Computed values

When rhombohedral Na3Cr3SiS8 [R-3m] is calculated with r2SCAN shifted to the HSE06 gap, the calculated E_onset − Eg is 0.48 eV, the lowest photon energy with direct absorption coefficient α_dir ≥ 10 μm⁻¹ is 2.88 eV, the coefficient of direct absorption for 589 nm light is 0.00 per μm and the ideal solar cell efficiency η (thickness L = 0.5 μm, direct absorption) is 11.3 %.

When orthorhombic Tb3Ir3Ga8 [Immm] is calculated with r2SCAN (remark: 4f levels left out), the calculated band gap in the presence of spin-orbit coupling is 0.00 eV.